DFT results

Formula, Space group, Case, Theory, Remark, Result
gas-phase dissociation MoCp(NH2)2 → MoCp(NH2) + NH2, -, -, r²SCAN-D4//ωB97X-D3(BJ), not checked against measurements; a ground state's spin is unsure, BDE at 0 K 3.14 eV
NiSi2, Fm-3m, Rh on Ni's site, DFT (PBEsol), not checked against measurements, "defect relaxation volume 4.7 Å³; formation energy sensitivity to equibiaxial tensile strain in the (001) plane, ∂E_form/∂ε -27 meV/%; dE_f/dε (uniaxial stress ∥ [100], tensile ε > 0) -8 meV/%"
a-HfO₂ with a surface OH coverage of 6.7 per nm², -, "reaction Hf(NMe2)4 → HfC8H24N4(H)* (in which the surface's O-H bond parts, with what it took from the surface in brackets; Hf(NMe2)4 = tetrakis(dimethylamido)hafnium) at a full inhibitor layer of 1,2,4-triazole (bound by triazole + OH* → C2H2N3* + H2O; 4.2 per nm²), 1.19 nm² cell, gas at 10 Pa", transition-state theory on r²SCAN+rVV10, not checked against measurements; one patch of a glass that a learned potential made; with estimated vibrations, "Arrhenius activation energy referenced to the adsorbed state at 250 °C 0.49 eV; log10 of the prefactor of the reaction from the adsorbed state in s⁻¹ at 250 °C 13.1; lg(k/s⁻¹) for the reaction starting from the adsorbed state, 250 °C 8.3; base-10 logarithm of the reverse rate coefficient in s⁻¹ at 250 °C 5.3; log10 of the forward rate per site in s⁻¹ at 250 °C, ignoring the reverse reaction 2.8"
"interstitial N₂ molecule in InGaZnO₄ (amorphous, low density, 5.53 g/cm³)", -, "at a site beside a void where it rests at charge 0 as an N2 molecule, with N bonded to no metal, and N bonded to no metal, Fermi level at the conduction band minimum, against N2 gas", HSE06 hybrid DFT, a learned potential made the glass; not checked against measurements; without dispersion; one site in one model, defect formation energy E^f[X^q] for q = 0 0.81 eV